Calculated properties

With r2SCAN+rVV10, we obtain for CIPS (CuInP2S6) [Cc] a formation energy of -0.5 eV per atom.

Calculations on CrYB4 [Pbam] with PBEsol yield a rigidity modulus of 217 GPa and a Young's modulus of 491 GPa.

With r2SCAN, we obtain for Sr6MgHfB6O18(3-2-12) [R-3] (remark: about 2.0 eV less on a face of like energy) an E_vac − E_CBM (semilocal DFT) of 0.81 eV and an ionization energy (IE) calculated with a semilocal XC functional of 6.33 eV.

With r2SCAN+rVV10, we obtain for Cd2SiCAs4 [I-4] a rigidity modulus of 35 GPa and a Young's modulus of 92 GPa.